Computed values

| crystal | symmetry | system | method | result |
|---|---|---|---|---|
| orthorhombic Ca3CuAg2 (201) | No. 62 | - | r2SCAN+rVV10 | workfunction 3.2 eV |
| orthorhombic Y4AgSe3 | No. 65 | - | r2SCAN+rVV10 | crystallographic density D_x 5.99 g/cm3; energy above the lowest-energy combination of other phases 33 meV/atom; cohesion energy 5.17 eV atom⁻¹; density of states at the Fermi level 0.63 per eV per atom |
| tetragonal ScAsTe | No. 129 | - | r2SCAN+rVV10 | calculated bandgap 0.0 eV |
| tetragonal Zr2IrGa8 (113) | No. 123 | - | r2SCAN | workfunction 4.5 eV |
| orthorhombic Cu2GeSeS2 (101) | No. 44 | - | r2SCAN | specific surface energy 0.4 J/m² |
| triclinic AgSn12Si16P3 | No. 1 | - | r2SCAN | B_0 66 GPa |
| orthorhombic Hf2TiO6 | No. 60 | gap: HSE06, wavelength: 589, thickness: 500 | r2SCAN with independent particles and HSE06's gap | polarization-dependent absorption edge shift 0.02 eV; optical absorption coefficient α at 589 nm 0.00 per μm; photovoltaic efficiency limit for an absorber thickness of 500 nm 0.0 %; ion-clamped dielectric constant within the independent-particle approximation (IPA) 4.56; constringence 33.5 |
| rhombohedral La3IrPt | No. 146 | - | r2SCAN | crystallographic density D_x 9.75 g/cm3; energy above the lowest-energy combination of other phases 20 meV/atom; cohesion energy 5.82 eV atom⁻¹; density of states at the Fermi level 0.91 per eV per atom |